formula, symmetry, case, method, remark, "Zr 3d initial-state CLS (binding-energy scale, perfect-crystal reference) of one atom at a distance of 3.1 Å from the defect centre [eV]", "Zr 3d initial-state CLS (binding-energy scale, perfect-crystal reference) of one atom at a distance of 4.4 Å from the defect centre [eV]", "Zr 3d initial-state CLS (binding-energy scale, perfect-crystal reference) of one atom at a distance of 5.2 Å from the defect centre [eV]"
monoclinic ZrO2, P21/c, "Ga on Zr's site next to Nb on Zr's site, charge 0", r2SCAN, "such values missed their lab check, which had only other elements", 0.21, -0.13, 0.16